Calculated properties

Crystal, Symmetry, Theory, Lowest zone-centre optic mode frequency (negative when imaginary) [1/cm]
Mg3Ni2In2, R-3m, PET-OMat-S (machine-learned potential), 71.92
Ca6Sn2O, Fm-3m, SevenNet-l3i5+D3(BJ) (machine-learned potential), -31.36
Ru2NiCuAl4, I4mm, SevenNet-0 (machine-learned potential), 97.66
Zn2PAt, I-42d, PET-MAD-S 1.6 (machine-learned potential), 45.31
Rh2Ga5, C2/c, DFT-PBEsol, 59.79
TiNi8, I4/mmm, DFT-PBEsol, 181.7
Sc6TaO12, R-3, DFT-PBEsol, 119.5
FeCo3Ni4, R3m, PET-OMat-S (machine-learned potential), 49.97
Th2S2SeH2, R-3m, PET-OMat-S+D3(BJ) (machine-learned potential), 50.36
Sc2RuSn, P4/mmm, MACE-MPA-0 (machine-learned potential), 82.06
MnCu3Al6, P3m1, MACE-MPA-0 (machine-learned potential), 85.19
Sc2Pt2Ga, Immm, MACE-MPA-0 (machine-learned potential), 69.29
RbNaHgF6, P312, PET-MAD-S 1.6 (machine-learned potential), 48.19
Mo8Ru, I4/mmm, DFT-PBEsol, 123.5
NbCoTe2, P3m1, PET-OMat-S+D3(BJ) (machine-learned potential), 96.16
BaMgGa3, I-4m2, DFT (r2SCAN), 82.38
WTi2O6, P-31m, DFT-PBEsol, 150.8
Zn5S2SeTe2, Cm, Stillinger-Weber (force field), 74.99
Na3LuCl6, R-3, PET-OMAD-S (machine-learned potential), 63.79
Zn5S2Te3, I-4m2, Stillinger-Weber (force field), 41.72
LaCu2P2, P-3m1, PET-OMAD-S (machine-learned potential), 85.86
WPt5Cu4, P4/mmm, EAM (force field), 37.24
CuNi3Sn2Sb, Cm, SevenNet-l3i5 (machine-learned potential), 72.14
WRu3Al2, P4/mmm, DFT-PBEsol, 108.5